Calculated properties

bare rutile SnO2(110), reaction SiMe3(NMe2) → SiMe3* + NMe2* (dissociative adsorption), 1.29 nm² cell
functional: r2SCAN+rVV10
remark: not checked against measurements; sensitive to the slab's thickness
ΔE_ads before reaction (negative if bound): -1.82 eV

the reaction Ti(N(CH3)2)(NH3)* → Ti(N(CH3)2)(NH2)* + H* on N/Ti-terminated TiN(100)
functional: harmonic transition-state theory on r2SCAN+rVV10//rev-vdW-DF2
remark: the same calculation in rev-vdW-DF2 missed its lab check on barriers; the barrier may be too low, as DFT didn't follow the whole path
lg(k_fwd/s⁻¹) at 200 °C: 10.2
lg(k_fwd/s⁻¹) at 300 °C: 10.7
lg(k_fwd/s⁻¹) at 400 °C: 11.0
log10(k_rev/s⁻¹) at 300 °C, per site at unit coverages: 0.7

orthorhombic antipolar ZrO2 (space group No. 61, Pbca) containing bismuth on 6.25% of its cation sites and charge-balancing oxygen vacancies on 1.56% of its O sites, stress-free, one quasi-random Zr30Bi2O63 cell
functional: r2SCAN+rVV10
remark: not checked against measurements
short lattice constant of the pseudocubic cell: 5.046 Å
middle pseudocubic lattice parameter: 5.118 Å
largest of the three pseudocubic cell lengths: 5.287 Å

titanium-doped wurtzite Al0.67Sc0.33N (6.25% of the cation sites) with 2.08% compensating cation vacancies, stress-free, one quasi-random Al28Sc16Ti3N48 cell, single domain
functional: r2SCAN+rVV10
remark: this method missed its lab check
piezoelectric strain coefficient d33: 38.2 pm/V
piezoelectric strain coefficient d31: -12.8 pm/V
piezoelectric strain coefficient d15: -1.3 pm/V
clamped-film piezoelectric coefficient d33,f along c: 18.00 pm/V